Computed values

At the r²SCAN level, Mn at the bcc Mo Σ9 (114)[1-10] symmetric tilt GB (areal solute density 1/0.84 nm⁻²) (remark: not checked against measurements) shows a free-surface segregation energy from a substitutional site in bulk Mo (negative if bound) (solute at its most stable site on either fracture surface) of -1.15 eV.
At the r²SCAN level, Mg at the Mo(110)/β-Si3N4(0001) coincidence interface (one impurity atom per 1.05 nm², near-coincidence match of 15:2 surface cells, in-plane rotation 19.5°, misfit accommodated by straining Si3N4 3.6% and 1.5%) (remark: not checked against measurements; an idealized interface, with no sites tried inside the Si3N4; the fracture surfaces are metastable; includes a transfer of charge that parted faces wouldn't have) shows a free-surface segregation energy from a substitutional site in bulk Mo (negative if bound) (solute on the Si3N4 fracture surface) of -2.83 eV.